Q: What does r2SCAN+D3(BJ) give for Sb8SeS5Te6 (space group No. 8) (remark: doubtful: it includes the strain energy of another functional's geometry)?
A: The formation enthalpy is -0.2 eV atom⁻¹.

Task: estimate the r2SCAN result for BSiGeAs (space group No. 81).
Answer: formation enthalpy 0.0 eV atom⁻¹

Q: What does HSE06 give for titanium aluminide (TiAl) (space group No. 51) (remark: doubtful: it includes the strain energy of another functional's geometry)?
A: The formation enthalpy is -0.3 eV atom⁻¹.
In experiments on TiAl (P4/mmm), the formation enthalpy is -75 kJ/mol.

Task: estimate the HSE06 result for Mg2HgZnSeS3 (space group No. 8).
Answer: formation enthalpy -1.0 eV atom⁻¹

Task: estimate the vdW-DF3-opt2 result for Nb5Al3 (space group I4/mcm) (remark: doubtful: it includes the strain energy of another functional's geometry).
Answer: formation enthalpy -0.2 eV atom⁻¹

Task: estimate the HSE06 result for BaOsCoO6 (space group No. 149).
Answer: formation enthalpy -1.5 eV atom⁻¹

Task: estimate the WC result for NbW2Mo (space group No. 216) (remark: doubtful: it includes the strain energy of another functional's geometry).
Answer: formation enthalpy -0.1 eV atom⁻¹

Task: estimate the WC result for PbGe3STe2Se (space group Cm).
Answer: formation enthalpy -0.2 eV atom⁻¹

Q: What does TM give for BaSrTiMnSe6 (space group No. 156) (remark: doubtful: it includes the strain energy of another functional's geometry)?
A: The formation enthalpy is -1.3 eV atom⁻¹.

Task: estimate the SevenNet-l3i5+D3(BJ) (machine-learned potential) result for BeHg5Te6 (space group Cm).
Answer: formation enthalpy -0.1 eV atom⁻¹

Q: What does r2SCAN give for bismuth indate (BiInO3) (space group No. 161)?
A: The formation enthalpy is -1.6 eV atom⁻¹.

Task: estimate the vdW-DF-cx result for Zr3O (space group R-3c) (remark: doubtful: it includes the strain energy of another functional's geometry).
Answer: formation enthalpy -1.5 eV atom⁻¹